First-principles data

Sc(C<sub>2</sub>H<sub>3</sub>O<sub>2</sub>)(OCN)F [P1]; HSE06; volume per atom 14.0 Å3/atom
As<sub>2</sub>PtSr<sub>2</sub> [Immm]; r2SCAN; ρ 6.93 g/cm³; E<sub>compound</sub> − E<sub>competing</sub> phases 31 meV atom⁻¹; cohesion energy 4.19 eV per atom; D(E<sub>F</sub>) 0.02 per eV per atom
Ni2Be2Si [P3m1], (02-21) surface, no spin; r2SCAN; γ<sub>surf</sub> 2.19 J m-2
CoTe<sub>8</sub>Zn<sub>7</sub> [Pmm2]; r2SCAN+rVV10; cutoff MFP giving half of the total lattice thermal conductivity at 300 K by the BTE with the r2SCAN meta-GGA 572.5 nm; four-phonon scattering rate of heat-carrying phonons normalized to their total rate at 300 K (Boltzmann equation, r2SCAN functional) 19.5 %; fraction of lattice thermal conductivity κ<sub>L</sub> retained in 50 nm grains at 300 K in r2SCAN with van der Waals interactions 23 %
Al<sub>8</sub>GeSc<sub>3</sub> [Pmmm]; r2SCAN; K<sub>0</sub> 91 GPa
Pd<sub>6</sub>Se<sub>2</sub>Si [P-62m]; PBEsol; volume per atom 15.2 Å3/atom
V2GeSi3 [P4mm]; r2SCAN; E<sub>f</sub> -0.29 eV per atom
SrLa3Te4 [Pm-3m], (310) surface; PBEsol; γ<sub>surf</sub> 0.63 J m-2
Ga<sub>2</sub>GeO<sub>5</sub> [Pnma]; r2SCAN; K<sub>0</sub> 146 GPa
Nb<sub>6</sub>O<sub>11</sub>V<sub>3</sub> [Cm]; r2SCAN+U; ρ 6.34 g/cm³; E<sub>compound</sub> − E<sub>competing</sub> phases 14 meV atom⁻¹
Al<sub>2</sub>MgSe<sub>4</sub> [R-3m]; HSE06+D3; E<sub>f</sub> -1.10 eV per atom
CaMoO<sub>6</sub>SrV [Pc]; r2SCAN; modulus of elasticity in shear 92 GPa; elastic modulus 235 GPa
ordered Ga<sub>0.5</sub>Al<sub>0.5</sub>P [P-4m2]; r2SCAN; ρ 3.23 g/cm³; E<sub>compound</sub> − E<sub>competing</sub> phases 4 meV atom⁻¹; cohesion energy 3.93 eV per atom
BeGeHf [P6<sub>3</sub>/mmc]; r2SCAN; room-temperature resistivity 14.9 μΩ cm
MoO<sub>11</sub>Sn<sub>4</sub> [P-1]; r2SCAN; ρ 6.47 g/cm³; E<sub>compound</sub> − E<sub>competing</sub> phases 31 meV atom⁻¹; cohesion energy 5.01 eV per atom
HfO<sub>4</sub>Sn [Cmmm], temperature: 300, mass of: Sn, mass: 178.5; Boltzmann equation in r2SCAN, with Sn's mass set to 178.5; share of κ<sub>lat</sub> due to interband phonon tunnelling at 300 K (r2SCAN, Boltzmann equation, mass substitution on one element) 0.99 %; four-phonon contribution to the total scattering rate of heat-carrying phonons at 300 K with one element's mass modified (BTE, r2SCAN) 3.5 %; phonon mean free path at 50% cumulative lattice thermal conductivity at 300 K (BTE, r2SCAN, one element's mass changed) 72.7 nm; κ<sub>L</sub> along a at 300 K (BTE, r2SCAN, one element's mass modified) 27.73 W/m·K; b-axis lattice thermal conductivity at 300 K (BTE, r2SCAN) with the atomic mass of one element changed 27.55 W/m·K; c-axis lattice thermal conductivity at 300 K from the Boltzmann transport equation in r2SCAN with the atomic mass of one element altered 46.61 W/m·K
C<sub>12</sub>LiNa [Pmmm], spin-orbit: if heavy; r2SCAN with the coupling to phonons; linear specific heat coefficient γ<sub>el</sub> (r2SCAN, incl. any SOC correction) 8.81 mJ/(mol K²)
Co<sub>3</sub>GeSi<sub>5</sub> [P-3m1]; r2SCAN; magnetic moment per atom 0.00 μB/atom
F<sub>8</sub>N<sub>3</sub>O<sub>5</sub>Ti<sub>8</sub> [P4/mmm]; r2SCAN; E<sub>f</sub> -3.10 eV per atom
SiOS [P212121]; HSE06; HSE06 Raman efficiency of the most intense line above 50 cm⁻¹ 101.3 10⁻⁹ per cm and steradian; total Raman scattering efficiency above 50 cm⁻¹ (HSE06, LO modes excluded) 403.7 10⁻⁹ per cm and steradian; HSE06 area fraction of the strongest peak in the Raman spectrum 25 %; HSE06 maximum zone-center phonon frequency without the non-analytical term correction 1107 1/cm
BBeO<sub>4</sub>Ti [Pnma]; r2SCAN (remark: the magnetic order is undecided); magnetic moment per atom 0.14 μB/atom
Ag<sub>2</sub>O<sub>10</sub>PTi<sub>2</sub>V [Pna2<sub>1</sub>], (011) face; r2SCAN+rVV10 (remark: perhaps lowered by a distortion); γ<sub>surf</sub> 0.87 J m-2
La<sub>4</sub>Mg<sub>2</sub>P<sub>3</sub>S<sub>2</sub> [P-3m1]; r2SCAN+rVV10, from the optical spectrum; plasma frequency ω<sub>p</sub> of the free electrons 3.08 eV
CaN<sub>4</sub>NaSnTa [R3m]; r2SCAN+rVV10; ρ 6.95 g/cm³; cohesion energy 5.13 eV per atom
ZnNi2O4 [I41/amd]; r2SCAN+U (remark: the magnetic order is undecided); maximum local magnetic moment 0.99 μB; magnetisation μ<sub>0M</sub> 0.34 T; E(lowest non-FM order) − E(FM) 2 meV per magnetic atom
B<sub>2</sub>BeS<sub>4</sub> [I-4]; G₀W₀@r2SCAN; G0W0 Fermi surface complexity factor for holes 2.4; G0W0 hole effective mass along the lightest direction 0.79 mₑ; maximum directional hole effective mass (G₀W₀) 0.80 mₑ; assured N<sub>v</sub>*K* for holes from single-shot GW 2.4; assured hole DOS mass m<sub>dh</sub> from single-shot GW 1.41 mₑ
Nb3V5O20 [P4]; r2SCAN; ρ 3.92 g/cm³; E<sub>compound</sub> − E<sub>competing</sub> phases 16 meV atom⁻¹; cohesion energy 6.19 eV per atom
GaAlGeSiAs2 [P63mc]; HSE06 with spin-orbit coupling where it matters, at 300 K; HSE06 electron DOS mass 2.18 mₑ
Ac<sub>2</sub>O<sub>3</sub> [C2/m]; PBEsol; E<sub>f</sub> -3.34 eV per atom
BiO(IO3) [Pca21], (010) surface; r2SCAN+rVV10; γ<sub>surf</sub> 0.40 J m-2
Hf<sub>2</sub>O<sub>7</sub>Y<sub>2</sub> pyrochlore; r2SCAN; ρ 7.51 g/cm³; E<sub>compound</sub> − E<sub>competing</sub> phases 34 meV atom⁻¹; cohesion energy 7.55 eV per atom
Hf3TeS5 [P31m]; r2SCAN+rVV10; volume per atom 24.4 Å3/atom